Calculated properties

| formula | system | method | remark | result |
|---|---|---|---|---|
| Y substituting for Al in a stack of amorphous Al2O3 sandwiched between Mo(110) electrodes, with 6.2 nm⁻² of excess O | in the a-Al2O3 dielectric, 8.5 Å from the terminating plane of the electrode at interface 2, first shell of 4 O, density per area 8.9×10¹³ cm⁻² | LAK | one site in one model; the defect moves or rebonds away from this site; includes a wider rearrangement of the stack; not checked against measurements | formation energy at the electrode's Fermi level (against hcp Y and fcc Al) 0.24 eV |
| N site occupied by C in a stack of amorphous HfO2 between two TiN(001) contacts | at interface 1 in the electrode's terminating plane, bound to 5 Ti, defect density 8.6×10¹³ per cm² | HSE | one site in one model; not checked against measurements | formation energy E_form at the metal electrode's Fermi level (chemical potentials from graphite and the N2 molecule) 1.94 eV |